When the reaction Si-O + H2O → Si-OH + H-O of one molecule with one Si-O bond in amorphous SiO_x (x = 1.75) in a supercell of composition Si40O70 (attack at the Si of one SiO4 unit, 1.63 Å bond taken as typical, leaving O shared by 2 Si with a bridging angle of 139°) is calculated with r2SCAN+rVV10 (remark: the glass is a bond-switching model), the ZPE(pre-reaction complex) − ZPE(free molecule) − ZPE(empty glass) is 0.08 eV.

When the reaction Si-CH3 + H2O → Si-OH + CH4 of one molecule with one Si-CH3 bond in hydrogenated amorphous silicon carbonitride (SiCN:H) with 39% H (modelled as Si36N22C28H54) (at one 1.87 Å bond picked as typical, with the attacked Si bonded to 1 H and 3 C, and the leaving C to 3 H and 1 Si at angles of 105°, 113° and 114° to the bond) is calculated with r2SCAN+rVV10 (remark: the glass is a bond-switching model), the ZPE(pre-reaction complex) − ZPE(free molecule) − ZPE(empty glass) is 0.07 eV, the zero-point energy correction to the transition-state energy relative to the free gas and the empty glass is -0.04 eV and the ΔE_ZPE for the reaction of the free gas with the empty glass, with the by-product removed to the gas phase is 0.03 eV.

When the reaction Si-O + H2 → Si-H + H-O of one molecule with one Si-O bond in carbon-doped oxide (SiCOH) with one CH3 per Si (amorphous Si22C22O33H66 model) (single typical site: bond length 1.63 Å, Si under attack with 3 O and 1 C neighbors, departing O with 2 Si neighbors and a bond angle of 148°) is calculated with r2SCAN+rVV10 (remark: the glass is a bond-switching model), the ZPE(pre-reaction complex) − ZPE(free molecule) − ZPE(empty glass) is 0.07 eV, the zero-point energy correction to the transition-state energy relative to the free gas and the empty glass is 0.12 eV and the zero-point vibrational energy correction to the reaction energy (isolated molecule and bare glass as reactants) is 0.24 eV.

We ran r2SCAN+rVV10 on the reaction Si-N + HF → Si-F + H-N of one molecule with one Si-N bond in hydrogenated a-SiCN containing 21 atom % H (Si46N32C26H28 supercell) (for one typical Si–N bond of length 1.79 Å, Si bound to 3 N and 1 C, departing N bound to 3 Si, Si–N–Si angles of 116° and 120° to this bond) (remark: the glass is a bond-switching model; this glass's gap and easiest reactions may be those of defects) and found that its ZPE(pre-reaction complex) − ZPE(free molecule) − ZPE(empty glass) is 0.06 eV.

When the reaction B-O + H2 → B-H + H-O of one molecule with one B-O bond in BPSG with an atomic ratio B:P:Si = 3:2:14 (modeled as Si28B6P4O75) (local environment of one typical 1.37 Å bond: 3 O around the attacked B, 1 B and 1 Si around the departing O, with a 138° bond angle at the latter) is calculated with r2SCAN+rVV10 (remark: the glass is a bond-switching model), the ZPE(pre-reaction complex) − ZPE(free molecule) − ZPE(empty glass) is 0.08 eV, the zero-point energy correction to the transition-state energy relative to the free gas and the empty glass is 0.13 eV and the zero-point vibrational energy correction to the reaction energy (isolated molecule and bare glass as reactants) is 0.25 eV.

When the reaction Si-O + HF → Si-F + H-O of one molecule with one Si-O bond in phosphosilicate glass (PSG) with P:Si = 1:8 (Si32P4O74 model) (one scissile bond of 1.63 Å selected for a low-lying transition state, with 4 O around the target Si and 2 Si around the leaving O, whose other bond is at 127° to it) is calculated with r2SCAN+rVV10 (remark: the glass is a bond-switching model), the ZPE(pre-reaction complex) − ZPE(free molecule) − ZPE(empty glass) is 0.07 eV, the zero-point energy correction to the transition-state energy relative to the free gas and the empty glass is -0.02 eV and the zero-point vibrational energy correction to the reaction energy (isolated molecule and bare glass as reactants) is 0.10 eV.

When the reaction Si-O + NH3 → Si-NH2 + H-O of one molecule with one Si-O bond in organosilicate glass (SiCOH) with 25% of its bridges as Si-CH2-Si (Si32C16O48H32 model) (one scissile bond of 1.62 Å selected for a low-lying transition state, with 4 O around the target Si and 2 Si around the leaving O, whose other bond is at 162° to it) is calculated with r2SCAN+rVV10 (remark: the glass is a bond-switching model), the ZPE(pre-reaction complex) − ZPE(free molecule) − ZPE(empty glass) is 0.13 eV, the zero-point energy correction to the transition-state energy relative to the free gas and the empty glass is 0.07 eV and the zero-point vibrational energy correction to the reaction energy (isolated molecule and bare glass as reactants) is 0.08 eV.

We ran r2SCAN+rVV10 on the reaction Mg-O + H2O → Mg-OH + H-O of one molecule with one Mg-O bond in a-CaMgSi2O6 (at one 1.91 Å bond picked as typical, with the attacked Mg bonded to 4 O, and the leaving O to 1 Si, 1 Mg and 1 Ca at angles of 98° and 142° to the bond) (remark: a learned potential made the glass; other bonds change too) and found that its ZPE(pre-reaction complex) − ZPE(free molecule) − ZPE(empty glass) is 0.11 eV.

We ran r2SCAN+rVV10 on the reaction Al-O + H2O → Al-OH + H-O of one molecule with one Al-O bond in amorphous HfAl2O5 (at one 1.71 Å bond picked for a low transition state, with the attacked Al bonded to 4 O, and the leaving O to 2 Al and 1 Hf at angles of 123° and 128° to the bond) (remark: a learned potential made the glass; other bonds change too) and found that its ZPE(pre-reaction complex) − ZPE(free molecule) − ZPE(empty glass) is 0.11 eV.

When the reaction Al-O + H2O → Al-OH + H-O of one molecule with one Al-O bond in amorphous Zr2Al2O7 (at one 2.08 Å bond picked as typical, with the attacked Al bonded to 5 O, and the leaving O to 2 Al and 2 Zr at angles of 91°, 94° and 109° to the bond) is calculated with r2SCAN+rVV10 (remark: a learned potential made the glass; other bonds change too), the ZPE(pre-reaction complex) − ZPE(free molecule) − ZPE(empty glass) is 0.10 eV, the zero-point energy correction to the transition-state energy relative to the free gas and the empty glass is 0.03 eV and the zero-point vibrational energy correction to the reaction energy (isolated molecule and bare glass as reactants) is 0.14 eV.

When the reaction Si-CH3 + H2O → Si-OH + CH4 of one molecule with one Si-CH3 bond in Si30C10O55H30 supercell representing OSG (SiCOH) with 1 terminal methyl per 3 Si (scission of a representative 1.83 Å bond, with 3 O and 1 C around the attacked silicon and 3 H and 1 Si around the leaving carbon, whose other bonds lie 110°, 111° and 111° from it) is calculated with r2SCAN+rVV10 (remark: the glass is a bond-switching model), the ZPE(pre-reaction complex) − ZPE(free molecule) − ZPE(empty glass) is 0.07 eV, the zero-point energy correction to the transition-state energy relative to the free gas and the empty glass is -0.02 eV and the ΔE_ZPE for the reaction of the free gas with the empty glass, with the by-product removed to the gas phase is 0.03 eV.

When the reaction Si-N + NH3 → Si-NH2 + H-N of one molecule with one Si-N bond in a-SiOCN (11 at.% H, Si40O40N18C10H14 supercell) (for cleavage of one typical 1.73 Å bond between the Si under attack (bound to 2 O, 1 N, 1 C) and the departing N (bound to 3 Si, at 116° and 118° to that bond)) is calculated with r2SCAN+rVV10 (remark: the glass is a bond-switching model), the ZPE(pre-reaction complex) − ZPE(free molecule) − ZPE(empty glass) is 0.05 eV.

We ran r2SCAN+rVV10 on the reaction Si-CH3 + HCl → Si-Cl + CH4 of one molecule with one Si-CH3 bond in hydrogenated amorphous silicon carbide (SiC:H) with 42% H (modelled as Si40C44H60) (at one 1.88 Å bond picked for a low transition state and as typical, with the attacked Si bonded to 4 C, and the leaving C to 3 H and 1 Si at angles of 106°, 108° and 120° to the bond) (remark: the glass is a bond-switching model) and found that its ZPE(pre-reaction complex) − ZPE(free molecule) − ZPE(empty glass) is 0.08 eV and its ΔE_ZPE for the reaction of the free gas with the empty glass, with the by-product removed to the gas phase is 0.07 eV.

When the reaction Si-O + HF → Si-F + H-O of one molecule with one Si-O bond in amorphous Si2N2O (at one 1.63 Å bond picked for a low transition state, with the attacked Si bonded to 3 O and 1 N, and the leaving O to 2 Si at an angle of 122° to the bond) is calculated with r2SCAN+rVV10 (remark: a learned potential made the glass), the ZPE(pre-reaction complex) − ZPE(free molecule) − ZPE(empty glass) is 0.07 eV.

When the reaction B-O + HF → B-F + H-O of one molecule with one B-O bond in Si30B8O72 model of borosilicate glass with four B for every 15 Si (local environment of one typical 1.36 Å bond: 3 O around the attacked B, 1 B and 1 Si around the departing O, with a 145° bond angle at the latter) is calculated with r2SCAN+rVV10 (remark: the glass is a bond-switching model), the ZPE(pre-reaction complex) − ZPE(free molecule) − ZPE(empty glass) is 0.08 eV.

We ran r2SCAN+rVV10 on the reaction Si-O + H2O → Si-OH + H-O of one molecule with one Si-O bond in bond-switching model of amorphous SiO2 at normal density (one scissile bond of 1.63 Å selected for a low-lying transition state, with 4 O around the target Si and 2 Si around the leaving O, whose other bond is at 130° to it) (remark: the glass is a bond-switching model) and found that its ZPE(pre-reaction complex) − ZPE(free molecule) − ZPE(empty glass) is 0.13 eV, its zero-point energy correction to the transition-state energy relative to the free gas and the empty glass is 0.01 eV and its zero-point vibrational energy correction to the reaction energy (isolated molecule and bare glass as reactants) is 0.11 eV.

We ran r2SCAN+rVV10 on the reaction Al-O + H2O → Al-OH + H-O of one molecule with one Al-O bond in a-Al2SiO5 (one bond selected for low TS and product energies, r = 1.7 Å, CN(attacked Al) = 4 O, CN(leaving O) = 2 Al, angle at the leaving atom 126°) (remark: a learned potential made the glass; other bonds change too) and found that its ZPE(pre-reaction complex) − ZPE(free molecule) − ZPE(empty glass) is 0.10 eV.

We ran r2SCAN+rVV10 on the reaction Si-CH3 + H2O → Si-OH + CH4 of one molecule with one Si-CH3 bond in porous organosilicate glass (SiCOH) with two methyl groups to three Si (modelled as Si27C18O45H54) (at one 1.83 Å bond picked for a low transition state, with the attacked Si bonded to 3 O and 1 C, and the leaving C to 3 H and 1 Si at angles of 110°, 110° and 112° to the bond) (remark: the glass is a bond-switching model) and found that its ZPE(pre-reaction complex) − ZPE(free molecule) − ZPE(empty glass) is 0.06 eV, its zero-point energy correction to the transition-state energy relative to the free gas and the empty glass is -0.02 eV and its ΔE_ZPE for the reaction of the free gas with the empty glass, with the by-product removed to the gas phase is 0.03 eV.

We ran r2SCAN+rVV10 on the reaction Si-O + H2 → Si-H + H-O of one molecule with one Si-O bond in fluorosilicate glass (SiOF) with 7% F (modelled as Si36F8O68) (at one 1.62 Å bond picked for a low transition state, with the attacked Si bonded to 1 F and 3 O, and the leaving O to 2 Si at an angle of 122° to the bond) (remark: the glass is a bond-switching model) and found that its ZPE(pre-reaction complex) − ZPE(free molecule) − ZPE(empty glass) is 0.05 eV, its zero-point energy correction to the transition-state energy relative to the free gas and the empty glass is 0.12 eV and its zero-point vibrational energy correction to the reaction energy (isolated molecule and bare glass as reactants) is 0.24 eV.

When the reaction Si-H + H2O → Si-OH + H2 of one molecule with one Si-H bond in hydrogenated amorphous silicon nitride (SiN:H) with 20% H (modelled as Si44N62H26) (at one 1.48 Å bond picked for a low transition state, with the attacked Si bonded to 1 H and 3 N, and the leaving H to 1 Si) is calculated with r2SCAN+rVV10 (remark: the glass is a bond-switching model), the ZPE(pre-reaction complex) − ZPE(free molecule) − ZPE(empty glass) is 0.08 eV and the ΔE_ZPE for the reaction of the free gas with the empty glass, with the by-product removed to the gas phase is -0.14 eV.

When the reaction Al-O + H2 → Al-H + H-O of one molecule with one Al-O bond in a-Al2O3 (breaking one 1.72 Å bond, chosen for its low saddle-point energy, between an attacked Al with 4 O ligands and a leaving O linking 3 Al at 127° and 148° to the bond) is calculated with r2SCAN+rVV10 (remark: a learned potential made the glass; other bonds change too; includes a lasting rearrangement of the glass), the ZPE(pre-reaction complex) − ZPE(free molecule) − ZPE(empty glass) is 0.13 eV.

We ran r2SCAN+rVV10 on the reaction In-O + H2O → In-OH + H-O of one molecule with one In-O bond in a-In2O3 (one site selected for a low-lying transition state and product, d(In–O) = 2.07 Å, ∠In–O–In = 90° and 143° involving this bond, attacked In with 5 O neighbors, leaving O with 3 In) (remark: a learned potential made the glass; other bonds change too) and found that its ZPE(pre-reaction complex) − ZPE(free molecule) − ZPE(empty glass) is 0.07 eV.

When the reaction Zr-O + NH3 → Zr-NH2 + H-O of one molecule with one Zr-O bond in a-ZrO2 (breaking one 2.02 Å bond, chosen for its low saddle-point energy, between an attacked Zr with 6 O ligands and a leaving O linking 3 Zr at 130° and 132° to the bond) is calculated with r2SCAN+rVV10 (remark: a learned potential made the glass; other bonds change too), the ZPE(pre-reaction complex) − ZPE(free molecule) − ZPE(empty glass) is 0.13 eV.

When the reaction Si-O + H2 → Si-H + H-O of one molecule with one Si-O bond in amorphous SiO2 (OH/Si = 1/6, modeled as Si36O75H6) (one scissile bond of 1.63 Å selected for a low-lying transition state, with 4 O around the target Si and 2 Si around the leaving O, whose other bond is at 138° to it) is calculated with r2SCAN+rVV10 (remark: the glass is a bond-switching model), the ZPE(pre-reaction complex) − ZPE(free molecule) − ZPE(empty glass) is 0.04 eV, the zero-point energy correction to the transition-state energy relative to the free gas and the empty glass is 0.10 eV and the zero-point vibrational energy correction to the reaction energy (isolated molecule and bare glass as reactants) is 0.25 eV.

When the reaction Si-O + HCl → Si-Cl + H-O of one molecule with one Si-O bond in Si42C10O64 model of amorphous silicon oxycarbide containing 9 at.% carbon and no hydrogen (attack at the Si of one SiO3C1 unit, 1.7 Å bond picked for low saddle-point energy, leaving O shared by 2 Si with a bridging angle of 125°) is calculated with r2SCAN+rVV10 (remark: the glass is a bond-switching model), the ZPE(pre-reaction complex) − ZPE(free molecule) − ZPE(empty glass) is 0.04 eV, the zero-point energy correction to the transition-state energy relative to the free gas and the empty glass is 0.04 eV and the zero-point vibrational energy correction to the reaction energy (isolated molecule and bare glass as reactants) is 0.16 eV.

We ran r2SCAN+rVV10 on the reaction Si-O + H2O → Si-OH + H-O of one molecule with one Si-O bond in a-Si4O5N2 (attack at the Si of one SiO3N1 unit, 1.64 Å bond picked for low saddle-point energy, leaving O shared by 2 Si with a bridging angle of 94°) (remark: a learned potential made the glass) and found that its ZPE(pre-reaction complex) − ZPE(free molecule) − ZPE(empty glass) is 0.08 eV, its zero-point energy correction to the transition-state energy relative to the free gas and the empty glass is -0.01 eV and its zero-point vibrational energy correction to the reaction energy (isolated molecule and bare glass as reactants) is 0.10 eV.

We ran r2SCAN+rVV10 on the reaction B-N + HF → B-F + H-N of one molecule with one B-N bond in a-SiBCN (8 at.% H, Si28B24N54C8H10 supercell) (at one 1.45 Å bond picked for a low transition state and for a low product, with the attacked B bonded to 3 N, and the leaving N to 1 H and 2 B at angles of 104° and 118° to the bond) (remark: the glass is a bond-switching model; this glass's gap and easiest reactions may be those of defects) and found that its ZPE(pre-reaction complex) − ZPE(free molecule) − ZPE(empty glass) is 0.07 eV.